First-principles data

Within RPBE, the tetragonal MgPt5P (001) surface (space group P4/mmm) is found to have a DFT (RPBE) adsorption energy for N* of 1.17 eV.
ZrNiZn4 (space group R3m) was studied in r²SCAN, where its volume equals 14.6 A^3/atom.